Calculated properties

According to DFT (LDA), C3 Ga1 Ti2 Zr2 [P63/mmc, No. 194] (compare: mixture) has a DFT-LDA atomic volume of 12.93 Å³/atom and an E_f (LDA) of -0.850 eV atom⁻¹.
At the r2SCAN+rVV10 level, Cl16 K8 Pb3 Zn1 [C2/m, No. 12] shows a ρ of 3.16 g/cm3, an energy relative to the most stable decomposition products of 30 meV per atom and a cohesive energy per atom of 3.33 eV atom⁻¹.